{"compound": "SnSe(100) [Pnma]/Cu2O(110) [Pn-3m] interface", "method": "r2SCAN+rVV10", "shortest distance across the interface [Å]": 2.26}
{"compound": "Au(110) [Fm-3m]/Lu2O3(110) [Ia-3] interface", "method": "r2SCAN+rVV10", "shortest distance across the interface [Å]": 2.25, "interfacial dipole [eV]": 1.71}
{"compound": "TiAl(101) [P4/mmm]/ZrO2(111) [Fm-3m] interface", "method": "r2SCAN+rVV10", "shortest distance across the interface [Å]": 1.86, "interfacial dipole [eV]": 0.797}
{"compound": "Ta5B6(010) [Cmmm]/Cu(110) [Fm-3m] interface, fit 3", "method": "r2SCAN+rVV10", "shortest distance across the interface [Å]": 1.97}
{"compound": "TiAlN2(001) [P4/mmm] [rock salt (100)]/Sr3GeO(010) [Pnma] interface", "method": "r2SCAN+rVV10", "shortest distance across the interface [Å]": 1.84}
{"compound": "HfW2(110) [Fd-3m]/ScPtSb(110) [F-43m] interface", "method": "r2SCAN+rVV10", "shortest distance across the interface [Å]": 2.63, "interfacial dipole [eV]": -0.0318}
{"compound": "Fm-3m Ag(110) on Pnma YAlO3(100)", "method": "r2SCAN+rVV10", "shortest distance across the interface [Å]": 2.23, "interfacial dipole [eV]": 0.326}
{"compound": "P4/mmm PdHg(110) on F-43m AlAs(110)", "method": "r2SCAN+rVV10", "shortest distance across the interface [Å]": 2.46, "interfacial dipole [eV]": -0.285}
{"compound": "C(0001) [P63/mmc]/SeO2(100) [P42/mbc] interface", "method": "r2SCAN+rVV10", "shortest distance across the interface [Å]": 2.99, "interfacial dipole [eV]": -0.286}
{"compound": "P6/mmm YSi2(10-11) on P21/c TaON(100)", "method": "r2SCAN+rVV10", "shortest distance across the interface [Å]": 1.69, "interfacial dipole [eV]": -0.936}
{"compound": "In(001) [I4/mmm]/Ba2ZrS4(001) [I4/mmm] interface", "method": "r2SCAN+rVV10", "shortest distance across the interface [Å]": 2.71, "interfacial dipole [eV]": 0.856}
{"compound": "Gd3BiO3(001) [C2/m]/Si(111) [Fd-3m] interface, fit 2", "method": "r2SCAN+rVV10", "shortest distance across the interface [Å]": 2.96}